adsorbed Ir(acac)(CO)2 → adsorbed Ir(acac)(CO) + adsorbed CO on Ir(211) pre-covered by CH3 at 6.6 nm⁻², 1.82 nm² cell, acac: acetylacetonate by r2SCAN+rVV10//rev-vdW-DF2 (remark: the same calculation in rev-vdW-DF2 missed its lab check on clean surfaces' barriers) -> activation energy from the adsorbed reactant 0.06 eV, E_a,app (from the gas-phase reactant) -2.13 eV, TS energy shift, covered minus clean surface, gas-referenced 2.97 eV
elementary step CH3CH(CH3)OH* → CH3CH(CH3)O* + H* on CO-covered Ru(0001) with 9.8 preadsorbed CO per nm², supercell area of 1.02 nm² by RPBE//rev-vdW-DF2 (remark: the barrier may be too high, as the path starts above the reactants' lowest state; the reactant is unbound in this method, so this means little) -> activation energy from the adsorbed reactant 1.30 eV
Rh(acac)* → Rh* + acac* on the Rh(100) surface, acac: acetylacetonate by rev-vdW-DF2 (remark: this method missed its lab check; the barrier may be too low, as DFT didn't follow the whole path) -> activation energy from the adsorbed reactant 0.86 eV
elementary step (CH3)3CNH2* → (CH3)3CNH* + H* on CO-covered Mo(110) with 10.7 preadsorbed CO per nm², supercell area of 1.12 nm² by r2SCAN+rVV10//rev-vdW-DF2 (remark: the same calculation in rev-vdW-DF2 missed its lab check on clean surfaces' barriers) -> activation energy from the adsorbed reactant 0.93 eV, E_a,app (from the gas-phase reactant) 0.53 eV